Calculated properties

[PBEsol] scandium orthotantalate (ScTaO4) (space group I-4m2, no. 119): elastic modulus C13 = 123.9 GPa, elastic modulus C33 = 188.9 GPa, elastic modulus C44 = 32.69 GPa, Voigt-Reuss-Hill Poisson ratio ν_VRH = 0.358, vL (polycrystal) = 6.411 km s⁻¹, isotropic aggregate VS = 3.016 km s⁻¹
[PBEsol] ordered Sc0.5In0.5N (space group P-4m2, no. 115): elastic modulus C13 = 122.8 GPa, elastic modulus C33 = 165.9 GPa, elastic modulus C44 = 60.85 GPa, Voigt-Reuss-Hill Poisson ratio ν_VRH = 0.359, vL (polycrystal) = 6.154 km s⁻¹, isotropic aggregate VS = 2.887 km s⁻¹